Calculated properties

gaseous OsS2⁻ (doublet, anion of: osmium disulfide) was studied in ωB97X-D3(BJ), where its Os Hirshfeld charge equals -0.18 e, its q$_{Hirshfeld}$ per S atom equals -0.41 e, its Hirshfeld spin population on the Os atom equals 1.05 and its per-atom S Hirshfeld spin population equals -0.03.
Within HSE06 on r2SCAN+rVV10 geometries, a parallel bilayer of HfS2 on GaS in AbbA CaB stacking (sites lettered from the bottom, anions in capitals, strained to a common lattice) (remark: not checked against measurements) is found to have a valence band edge E$_v$ relative to the upper vacuum level (at fractional position 0.20 along the line from Γ to K) of -6.631 eV, a fraction of the VBM probability density in layer 1 from the bottom of 89 %, a fraction of the VBM probability density in layer 2 from the bottom of 11 %, a CBM energy at the M point referenced to the top-surface vacuum level of -4.977 eV, a CBM weight on layer 1 from the bottom of 0.00 % and a CBM weight on layer 2 from the bottom of 100 %.
the electron-attachment-induced fragmentation of vapor-phase CH$_2$Cl into CH$_2$⁻ and neutral Cl was studied in PBE0-D3(BJ)//ωB97X-D3(BJ) (remark: not checked against measurements), where its thermochemical threshold at 0 K equals 3.58 eV.
Within ωB97M-V//r2SCAN+rVV10, the reaction In(hfac)2* + F* + Hhfac(g) → In(hfac)3* + HF(g) at a top In atom (originally bonded to 6 F) on (01$\bar{1}$2) InF$_3$ (1.17 nm² cell) (remark: not checked against measurements; a state may be metastable; crowded by its periodic images) is found to have a reaction energy for uptake of the ligand of 0.14 eV.
vacant O site in amorphous Ga–Zn oxide (Ga:Zn = 2:1) (168-atom sample no. 6) was studied in HSE06 (relaxed in HSE06) + transition-state theory with r2SCAN prefactors (remark: a learned potential made the glass; not checked against measurements), where its defect diffusivity at 100 °C in charge state +2, as log10(D in cm²/s) equals -16.9, its defect diffusivity at 200 °C in charge state +2, as log10(D in cm²/s) equals -13.7, its defect diffusivity at 300 °C in charge state +2, as log10(D in cm²/s) equals -11.6 and its defect diffusivity at 400 °C in charge state +2, as log10(D in cm²/s) equals -10.1.
Within optB86b-vdW, a parallel-aligned BN homobilayer undergoing in-plane interlayer translation from Ab Bc to Ab Ca registry (under a vertical pressure of 1 GPa, sites lettered from the bottom, anions in capitals) (remark: not checked against measurements; sensitive to the choice of valence shells) is found to have a Frenkel-Kontorova shear soliton energy of 0.819 eV/nm, a tensile domain wall energy γ$_{DW}$ from the Frenkel-Kontorova model of 1.312 eV/nm and a domain wall (DW) width (tensile type, Frenkel-Kontorova estimate) of 9.53 nm.
the gas-phase reaction WF5(NHMe) → WF5 + NHMe was studied in CCSD(T)//PBE0-D3(BJ) (remark: not checked against measurements), where its BDE_298 equals 328.3 kJ/mol.
A Zn atom (neighbours O at 1.91, 1.93, 1.95 and 1.97 Å; nearest metal Zn at 2.78 Å; 2.51 Å from the defect) at interstitial H (charge +1; as a hydroxyl; nearest metals Zn at 2.4 Å, Zn at 2.5 Å, Zn at 2.5 Å, Zn at 2.5 Å and In at 2.6 Å) in amorphous In-Zn oxide (In:Zn = 1:3) was studied in LAK on r2SCAN geometries (remark: such values missed their lab check; a learned potential made the glass), where its ⁶⁷Zn quadrupole coupling C_Q (eQV_zz/h) equals 12.8 MHz and its electric field gradient asymmetry parameter equals 0.53.
Within PBE0-D3(BJ)/SMD//B3LYP-D4, the reaction of H$_3$O⁺(aq) with the SnO$_2$ model cluster Sn(OH)$_3$-OSn(OH)$_3$ that hydrolyzes the Sn–O bond (no further explicit waters, etchant at 1 mol/L, hydrolysis) (remark: this method missed its lab check; includes the metal's uptake of water; the metal may hold too few waters; with so few waters the separated reactants lie too high, so the etchant seems too reactive; forms with a further bridge, which can be much lower, were left out) is found to have a ΔG of the reactant complex vs. separated reactants (25 °C) of -60.7 kJ/mol, a Gibbs energy of the transition state relative to the separated reactants (Sn-O breaks and H transfer, 25 °C) of -16.1 kJ/mol and a relative Gibbs energy of the post-reaction complex (25 °C, separated reactants as zero) of -26.1 kJ/mol.
An In atom (bonded to 5 O; 3.91 Å from the defect) at an O vacancy holding one H (charge +1; as H on metal; the missing O was bonded to 1 In and 2 Ga; nearest metals Ga at 2.1 Å, Ga at 2.5 Å, In at 3.1 Å, Ga at 3.2 Å and Ga at 3.6 Å) in amorphous In-Ga oxide (In:Ga = 2:1) was studied in r²SCAN (remark: such values missed their lab check, which had only other elements; a learned potential made the glass), where its ¹¹⁵In quadrupole coupling C_Q (eQV_zz/h) equals 213 MHz and its electric field gradient asymmetry parameter equals 0.77.
butanal adsorbed on amorphous SiO2 with 4.1 Si-CH3 per nm² (coverage 0.69 per nm², reacted: C5H11O (with CH3 from the surface, on Si)) was studied in r2SCAN+rVV10 (remark: not checked against measurements; one small patch, and a learned potential made the glass; other products may be lower), where its reactive adsorption energy relative to the gas-phase molecule (negative = exothermic) equals -1.97 eV.
S solute at the Σ13 (320)/[001] symmetrical tilt grain boundary of fcc Cu (substituting on the most compressed Cu site, one solute atom per 0.69 nm²) was studied in r²SCAN (remark: this method missed its lab check), where its solute binding energy relative to a substitutional site in bulk Cu, negative if bound equals -0.88 eV.
AlCl3 adsorbed on non-crystalline Si$_3$N$_4$ with 4.3 surface NH$_2$ and 4.3 surface NH per square nanometer (1.16 nm² cell) was studied in transition-state theory on r2SCAN+rVV10 (remark: not checked against measurements; one patch of a glass that a learned potential made; the slab has a lower form), where its activation energy of non-dissociative desorption at 250 °C (Arrhenius) equals 2.41 eV, its log10 of the desorption prefactor of the molecularly adsorbed species in s⁻¹ at 250 °C equals 17.0, its log10 k$_{des}$ (k$_{des}$ in s⁻¹) for desorption of the intact molecule at 150 °C equals -11.7, its log10 k$_{des}$ (k$_{des}$ in s⁻¹) for desorption of the intact molecule at 250 °C equals -6.2, its log10 k$_{des}$ (k$_{des}$ in s⁻¹) for desorption of the intact molecule at 350 °C equals -2.5 and its log10 k$_{des}$ (k$_{des}$ in s⁻¹) for desorption of the intact molecule at 450 °C equals 0.2.
Within scalar-relativistic r2SCAN, an isolated neutral Tc–Ru atom pair (lowest electronic state found, relative to the separate atoms) (remark: not checked against measurements; r2SCAN's free Tc atom has a configuration that isn't the lowest in CCSD(T)) is found to have an E$_{int}$ at R = 1 Å of 181.2 eV, an E$_{int}$ at R = 1.1 Å of 106.8 eV, an E$_{int}$ at R = 1.2 Å of 62.19 eV, an E$_{int}$ at R = 1.3 Å of 35.07 eV, an E$_{int}$ at R = 1.4 Å of 18.57 eV and an E$_{int}$ at R = 1.5 Å of 8.619 eV.
interstitial H near the interface of SiO2 on 4H-SiC(1-100) (2.0 Å into the 4H-SiC from interface 1, bonded to 1 C + 1 Si at charge +1, bonded to 1 C at charge -1) was studied in HSE06 (remark: one site in one model; a metastable level; this method missed its lab check; includes rebonding), where its vertical transition level for charge 0 to -1 above the VBM of 4H-SiC equals 3.67 eV, its structural relaxation energy after vertical charging, q = 0 to q = -1 equals 2.12 eV, its vertical transition level for charge -1 to 0 above the VBM of 4H-SiC equals 0.20 eV, its structural relaxation energy after vertical charging, q = -1 to q = 0 equals 1.35 eV and its mass-weighted structural difference between the equilibrium geometries in charge states 0 and -1 equals 7.6 amu^½ Å.
Within HSE06, hexagonal LaGaBi$_2$ (P6/mmm) (r2SCAN structure) (remark: without dispersion, so weakly bound layers or chains may lie too far apart) is found to have a ρλ along the a axis at constant λ of 50.3 ×10⁻¹⁶ Ω m², a product of bulk resistivity and electron mean free path for current along c, with constant mean free path of 19.5 ×10⁻¹⁶ Ω m² and a constant-mean-free-path ρλ (harmonic mean over the three principal axes) of 32.9 ×10⁻¹⁶ Ω m².
MoCl5 adsorbed on a full inhibitor layer of 1-octanethiol (bound by OctSH + OH* → C8H17S* + H2O; 4.5 per nm²), less one molecule per cell, on OH-terminated amorphous Al$_2$O$_3$ (7.2 OH nm⁻²) (1.11 nm² cell) was studied in rev-vdW-DF2//r2SCAN+rVV10 (remark: not checked against measurements; includes a rearrangement of the surface; one patch of a glass that a learned potential made; the slab has a lower form), where its adsorption energy for molecular (undissociated) adsorption, negative if favourable equals -1.12 eV.
Within B2GP-PLYP-D3(BJ)//ωB97X-D3(BJ), the gas-phase EI fragmentation TaCl$_4$(O$_2$CH) + e⁻ → [TaCl$_3$(O$_2$CH)]⁺ + Cl + 2e⁻ (remark: not checked against measurements) is found to have a thermochemical threshold at 0 K of 10.86 eV.
Within RPBE, H2S adsorbed on bare Ni(100) (coverage 1.04 per nm², intact) (remark: the same calculation in r2SCAN+rVV10 missed its lab check; at best metastable, as a reacted form is lower in r2SCAN+rVV10) is found to have an adsorption energy (negative if bound) of -0.48 eV.
A free-standing [0001] nanowire (d = 0.58 nm) of hexagonal cobalt (Co) (P6$_3$/mmc) (10 atoms per repeat) was studied in PBEsol, where its proportion of bulk bonds up to 2.92 Å long missing from the unrelaxed as-cut structure equals 40 % and its fraction of undercoordinated atoms in the ideal bulk-cut structure equals 100 %.
the attack of HF(aq) that breaks the Si–N bond of Si(NHSiH$_3$)$_2$F-NHSiH$_3$ (a cluster representing silicon nitride) (3 further explicit waters, etchant at 1 mol/L, associative path) was studied in DLPNO-CCSD(T)/CBS//B3LYP-D4 plus ωB97M-V/SMD solvation (remark: this method missed its lab check; the change with temperature is unreliable; ωB97M-V's Si-N barriers are far below those from measured etch rates), where its log10 of the per-bond transition state theory rate in s⁻¹ at 80 °C in 1 M etchant equals 2.9.
a free-standing HfO$_2$ slab (parent phase: tetragonal P42/nmc, orientation: (001), cation layers: 6) (indexed on a 3.6 × 3.6 × 5.2 Å cell, with 1 × (O added as a peroxide) on each face per 25 Å² cell) was studied in one-shot HSE06 on r2SCAN+rVV10 orbitals and geometries (remark: not checked against measurements; it may have no barrier to the lower form; only metastable; the k-mesh can miss a band edge), where its depth of the bulk conduction band minimum below the higher of the two surface vacuum levels equals 2.66 eV and its electron affinity (EA) based on the bulk conduction band edge, on the side where the vacuum level is lower equals 2.55 eV.
Within rev-vdW-DF2, the reaction MoF* → Mo* + F* on Si-terminated tetragonal MoSi2(112) precovered with 12.1 F per nm² (1.24 nm² cell) (remark: this method missed its lab check on clean surfaces' barriers; the barrier may be too high, as the path starts above the reactants' lowest state; the surface itself rearranges; the layer rearranges into a higher form than its reference, and a lower one may exist; may include a further rebuilding of the surface) is found to have a change in apparent activation energy relative to the clean surface, both measured from the gas phase of 2.78 eV.
the reactant adduct in the vapor-phase ligand-exchange step MoCl$_4$ + AlH(CH$_3$)$_2$ → MoHCl$_3$ + Al(CH$_3$)$_2$Cl (triplet) was studied in ωB97X-D3(BJ), where its r(Al–Cl) for the bond made in the reaction equals 2.34 Å and its Al–Cl Mayer BO (bond made in the reaction) equals 0.48.